Ru [P63/mmc], ordered alloy with Ni on 1 of 16 Ru sites, neutral Ru15Ni cell of symmetry P-6m2, in tension along [0001], other stresses relaxed
functional: DFT-r2SCAN
remark: run without spin, though a magnetic state lies lower at the highest stress
transverse strain (perpendicular to the load and to [2-1-10], at 1% tensile strain): -0.2 %
transverse strain (perpendicular to the load and to [2-1-10], at 2.5% tensile strain): -0.6 %
transverse strain (perpendicular to the load and to [2-1-10], at 5% tensile strain): -1.0 %
transverse strain (perpendicular to the load and to [2-1-10], at 7.5% tensile strain): -1.4 %
transverse strain (perpendicular to the load and to [2-1-10], at 8.8% tensile strain): -1.6 %
transverse strain (perpendicular to the load and to [2-1-10], at 10% tensile strain): -1.9 %

m-zirconia, F-Ga pair (F_O–Ga_Zr), charge -1, spin 1/2, on the O site with 3 Zr at a mean 2.09 Å, about C1 symmetry, nucleus: F with 2 Zr at 2.09 to 2.21 Å, part of the defect, 2.43 Å from the atom with the most spin
functional: DFT-HSE06
remark: this charge is never the stable one
net spin on the atom (in its Voronoi cell): 0.046 electrons
net s spin on the atom (in its PAW sphere): 0.004 electrons
net p spin on the atom (in its PAW sphere): 0.013 electrons

wurtzite beryllium oxide [P6_3mc, no. 186], H in an interstitial position, spin magnetic moments of 1 and 0 μB in charge states 0 and -1, respectively
functional: DFT-HSE06
remark: one charge is never the lowest (negative U)
mass-weighted displacement ΔQ between the charge states (0/-1): 1.47 amu^½ Å
largest displacement of an atom between the charge states (0/-1): 0.22 Å

wurtzite gallium nitride, B-B pair (B_Ga–B_Ga), charge +1, C1 symmetry, local vibrational mode: the 4th highest of 13 found about its light atoms
functional: DFT-r2SCAN
remark: further local modes may be missing
share of the mode's kinetic energy (on the defect's B with the longer distance to its nearest N): 0.47
share of the mode's kinetic energy (on an N 1.60 Å from the defect's B): 0.10
share of the mode's kinetic energy (on an N 1.66 Å from the defect's B): 0.07
share of the mode's kinetic energy (on an N 1.65 Å from the defect's B, the higher in share of 2 such): 0.07
share of the mode's kinetic energy (on an N 1.52 Å from the defect's B, the higher in share of 2 such): 0.06
share of the mode's kinetic energy (on an N 1.53 Å from the defect's B): 0.05

Ga-Zn-O in the amorphous phase (Ga:Zn at. ratio 1:5), O atom (bonded to 2 Ga and 1 Zn at 1.83 to 1.95 Å), pristine, quenched model 3
functional: LAK on r2SCAN geometries
remark: such values missed their lab check; a learned potential made the glass
quadrupole coupling C_Q of ¹⁷O: 3.90 MHz

substitutional nitrogen (N_O) with additional hydrogen near the a-SiO2/a-InGaZnO4 heterointerface, d_int = 1.1 Å (in a-InGaZnO4, from interface #2)
functional: DFT-HSE06
remark: one site in one model; this method missed its lab check
isotropic N-14 hyperfine coupling of the atom with the most spin (charge state +1): 31.4 MHz

freestanding (111) film of cubic-phase CeO2 (fluorite, space group Fm-3m) with a thickness of 5 cation layers, 51 Å² surface cell, 3 HF added to each of the top and bottom faces
functional: one-shot HSE06 on r2SCAN+rVV10 orbitals and geometries
remark: not checked against measurements; sensitive to the arrangement of H
change in ionisation energy from the bare film (from the bulk band edge, mean of both faces): 1.29 eV

H_i in a-In-Zn-O (In:Zn = 5:1), 174-atom model no. 7, EF = E_CBM, chemical potential from ½H2
functional: HSE06 (relaxed in HSE06)
remark: a learned potential made the glass; not checked against measurements
formation energy at the most stable site (charge -1, as a hydroxyl beside two trapped electrons): 0.55 eV

pristine α-Al2O3(1-102), ordered monolayer of the thiol C12H26S (R-SH → RS* + H*, R = dodecyl, H* on a surface anion), surface density 2.74 molecules per nm², 2 in each cell
functional: BEEF-vdW on rev-vdW-DF2 geometries
remark: this kind of calculation missed its lab check; such changes were mostly too negative
change in work function on coating (the step in the vacuum level, with no band bending): 0.24 eV

fluorine-terminated m-HfO2(001) with a bridging F density of 7.6 nm⁻², surface Hf atom (bonded to 4 O and 2 F, and to O of the adsorbate; 1.0 Å below the adsorbate-free surface's top heavy atom; one of 2 alike) beside reacted Si(OEt)4 (split into C6H15O3Si (on Hf and O) and C2H5O (on Hf)), adsorbed at a surface density of 0.95 × 10¹⁴ per cm²
functional: r2SCAN on r2SCAN+rVV10 geometries
remark: one of several forms of this termination; the surface is metastable, as it has a lower form; other products may be lower
Bader charge of Hf (ground state): 2.67 e
Bader charge of Hf (with the core hole, counting its charge): 2.84 e

wet-chemical scission of the titanium silicate model compound TiF3–OSi(OH)3 at its Ti–O linkage by HF combined with H3O⁺ in aqueous medium, 3 extra explicit H2O, [preassociated etchant] = 1 M, via initial coordination of the entering group to the metal
functional: PBE0-D3(BJ)/SMD//B3LYP-D4
remark: this method missed its lab check; the metal has fewer neighbors than in many solids, so may react far more easily than its film; the metal may hold too few waters; ωB97M-V's barriers on metals are below measured ones; forms with a further bridge, which can be much lower, were left out
Gibbs energy barrier at 25 °C (largest rise from the reactants or any minimum reached first): 28.0 kJ/mol
log10 of the Eyring rate per bond in s⁻¹ (25 °C, 1 mol/L of preassociated etchant): 7.9

Si(110) with adsorbed H covering the rest of the surface, band of the bend of SiH bonded to three Si (the lower in wavenumber of 2 such; 2 modes per cell) at the reacting site after the step Ge2H6(g) → GeH3* + GeH3* (at two bonded surface atoms (bare Ge and bare Ge)), cell area 1.3 nm²
functional: r2SCAN+rVV10
remark: the product may have lower forms
harmonic wavenumber of the band's lowest mode: 609 cm-1
harmonic wavenumber of the band's highest mode: 617 cm-1

periclase (magnesium oxide), Pd incorporated on the Mg sublattice, charge 0, spin 1, about Oh symmetry, nucleus: O with 5 Mg at 2.04 to 2.11 Å and 1 Pd at 2.20 Å, 2.2 Å from the atom with the most spin, mean of 6 alike
functional: r2SCAN on HSE06 geometries
quadrupole coupling eQVzz/h of ¹⁷O: -2.32 MHz
net spin on the atom (in its Voronoi cell): 0.106 electrons

(111) face of Ge with one Ge–H bond per top-layer atom, ordered monolayer of the alkyne C12H5F17 (Ge-H* + R-C≡CH → Ge-CH=CHR*, R = 1H,1H,2H,2H-perfluorodecyl)
functional: r2SCAN+rVV10 on rev-vdW-DF2 geometries
remark: this kind of calculation missed its lab check
packing density with the lowest energy per molecule (out of 2.41, 2.89 and 3.61): 2.89 molecules/nm²

the product complex of the gas-phase ligand exchange Pt(CH2CHCH2)2 + GeH4 → PtH(CH2CHCH2) + GeH3CH2CHCH2, singlet
functional: ωB97X-D3(BJ)
Pt-C distance (bond that the reaction breaks): 2.14 Å
Pt-C Mayer bond order (bond that the reaction breaks): 1.21
Ge-H distance (bond that the reaction breaks): 3.56 Å
Ge-H Mayer bond order (bond that the reaction breaks): 0.00
Pt-H distance (bond that the reaction forms): 1.60 Å
Pt-H Mayer bond order (bond that the reaction forms): 0.86

reconstructed α-cristobalite SiO2(101) with NH2, after replacing 2.5 NH2 per nm² by F, reaction NH2(surface) + 1/2 F2(g) → F(surface) + 1/2 N2(g) + H2(g), 1.63 nm² surface cell
functional: r2SCAN+rVV10
remark: not checked against measurements; the surface is metastable, as it has a lower form
mean reaction energy (from zero up to this coverage): -2.66 eV

H-terminated 4H-SiC(000-1) (one H per top C) with 6.1 H per nm² replaced by F, removal of one surface atom as SiF4(g), 0.98 nm² surface cell
functional: HSE06//r2SCAN+rVV10
remark: not checked against measurements; a rebuilt layer, which a real surface needn't reach; an upper bound; on the hexagonally stacked one of this polytype's two terraces
removal energy (at the easiest site found, with any ligands taken from the surface): 8.61 eV

gas-phase ligand exchange Rh(acac)(cod) + AlI3 → Rh(cod)I + Al(acac)I2, acac: acetylacetonate, cod: 1,5-cyclooctadiene
functional: ωB97X-D3(BJ)
reaction entropy at 298 K and 1 bar: 17.3 J/(mol K)
zero-point contribution to the reaction enthalpy: 0.2 kJ/mol

gas-phase silylation Ir(acac)3 + SiH4 → Ir(SiH3)(acac)2 + Hacac, Hacac: acetylacetone (enol), acac: acetylacetonate
functional: transition-state theory with Eckart tunneling on ωB97M-V//ωB97X-D3(BJ)
remark: not checked against measurements; part of the path wasn't followed, so the barrier may be higher
log10 of the reaction probability per collision (100 °C, high-pressure limit): -15.9
log10 of the reaction probability per collision (200 °C, high-pressure limit): -13.2
log10 of the reaction probability per collision (300 °C, high-pressure limit): -11.5
log10 of the reaction probability per collision (400 °C, high-pressure limit): -10.2

aqueous oxidation of the Si-P bond of Si(OH)3-PH2 (a cluster model of phosphorus-doped silicon) by HO2⁻, 3 additional explicit water molecules, 1 M etchant, stepwise oxidation
functional: ωB97M-V/SMD//B3LYP-D4
remark: this method missed its lab check; the change with temperature is unreliable
Gibbs energy barrier at 80 °C (largest rise from the reactants or any minimum reached first): 51.0 kJ/mol
log10 of the Eyring rate per bond in s⁻¹ (80 °C, 1 mol/L of etchant): 5.3

amorphous In-Ga oxide (In:Ga = 3:1), In atom (bonded to 5 O at 2.12 to 2.22 Å) (the higher in coupling of 2 such), defect-free, quenched sample 8
functional: LAK on r2SCAN geometries
remark: such values missed their lab check, which had only other elements; a learned potential made the glass
quadrupole coupling C_Q of ¹¹⁵In: -127 MHz

m-WO3(001), clean before modification, with 0.9 O nm⁻² converted to 2 Br each, removal of one surface atom as WO2Br2(g), 1.08 nm² surface cell
functional: HSE06//r2SCAN+rVV10
remark: not checked against measurements; an upper bound
removal energy (at the easiest site found, with any ligands taken from the surface): 2.56 eV

H-capped Si0.5Ge0.5(100)-(2×1) (one H per dimer atom) after uptake of 2.4 HCl per nm², 1.23 nm² surface cell
functional: r2SCAN+rVV10
remark: a rebuilt layer, which a real surface needn't reach; from a provisional projection; one random arrangement of the alloy
mean H-Ge ICOHP (added H bonded to 1 Ge): -5.95 eV

amorphous In-Ga-Zn-O (In:Ga:Zn = 10:1:1), 6 Zn atoms, pristine, quenched model 7
functional: r2SCAN with semicore states
remark: such values missed their lab check; a learned potential made the glass
mean size of the quadrupole coupling C_Q of ⁶⁷Zn (over all): 28.2 MHz

NbN (niobium nitride) [P-6m2, no. 187], Fe incorporated on the N sublattice
functional: optB86b-vdW on r2SCAN geometries
remark: not checked against measurements
solution energy (against bulk Fe and N2): 8.24 eV

amorphous HfO2 on amorphous In3GaZn2O8, O atom (bonded to 2 Hf at 2.08 to 2.10 Å and 1 In at 2.13 Å; 1.9 Å from the defect's centre; 0.9 Å into the amorphous HfO2 from the interface) at an O vacancy (charge +2; 0.7 Å into the amorphous In3GaZn2O8 from the interface) in a stack
functional: HSE06 ΔSCF
remark: atoms' shifts narrowly missed their lab check; one small model of the interface
core-level O 1s binding-energy shift (relative to the same atom without the defect): 0.76 eV

amorphous In-Ga-Zn-O (In:Ga:Zn = 2:1:2), O atom (bonded to 3 In; 3.48 Å from the defect) at an O vacancy holding one H (charge -1; as H on metal; the missing O was bonded to 1 In, 1 Ga and 1 Zn; nearest metals Ga at 1.5 Å, Zn at 1.9 Å, In at 2.0 Å, Zn at 3.4 Å and Zn at 3.7 Å)
functional: DFT-r2SCAN
remark: such values missed their lab check; a learned potential made the glass; it may ionize in a larger cell; metals trap two of the electrons, and in HSE06 such forms are almost never as stable as charge +1
quadrupole coupling C_Q of ¹⁷O: 3.90 MHz
field-gradient asymmetry η: 0.60

CH3CH2OH* dissociating to CH3CH2O* + H* on Rh(111) at 2.5 Me-amd/nm², 1.57 nm² cell, Me-amd: N,N'-dimethylacetamidinate
functional: optB88-vdW//rev-vdW-DF2
remark: the same calculation in rev-vdW-DF2 missed its lab check on clean surfaces' barriers; any barrier to entering the layer is left out
energy of the transition state relative to the gas-phase reactant: -0.18 eV

an SnS-type monolayer of SiGeSe2 (Si and Se above, Ge and Se below), relaxed from a polar start
functional: DFT-r2SCAN
remark: not checked against measurements; another form is lower than the polar one
valence band maximum relative to the vacuum above: -5.509 eV
conduction band minimum relative to the vacuum above: -3.834 eV

(0001)-oriented β-Si3N4 with 6.0 NH2 and 6.0 NH surface species per nm², band of the N-H stretch of NH bonded to two Si (one mode per cell) at the reacting site after the step N-H* + HfBr4 → N-HfBr3* + HBr, cell area 1.5 nm²
functional: rev-vdW-DF2
remark: the product may have lower forms
mean length of the stretching bonds: 1.023 Å

OH-terminated amorphous InGaZnO4 (6.9 OH nm⁻²), band of the Si-O stretch of O bonded to Ga and Si (one mode per cell) at the reacting site after the step O-SiH2(NHtBu)* + H2O → O-SiH2(OH)* + tBuNH2 (earlier: SiH2(NHtBu)2 binds at O-H and loses NHtBu as tBuNH2), cell area 1.2 nm²
functional: rev-vdW-DF2
remark: not checked against measurements; one small patch, and a learned potential made the glass; the product may have lower forms
infrared intensity (per cell, field normal to the surface): 1.4 km/mol

orthorhombic Hf0.5Zr0.5O2(100) on amorphous SiO2, Hf atom (bonded to 6 O at 2.08 to 2.19 Å; 2.2 Å from the defect's centre; 3.5 Å into the orthorhombic Hf0.5Zr0.5O2 from the interface) at an O vacancy (charge +1; spin moment 1 μB; 4.5 Å into the orthorhombic Hf0.5Zr0.5O2 from the interface) in a stack
functional: PBEsol ΔSCF on HSE06 geometries
remark: atoms' shifts narrowly missed their lab check; one small model of the interface; the alloy is an ordered stand-in; includes a move of the unpaired electrons, which photoemission may not show; the frozen core made Hf's shifts 21% too large in test molecules
final-state (screening) part of the Hf 4f shift (relative to the mean line inside the orthorhombic Hf0.5Zr0.5O2 without the defect): -0.30 eV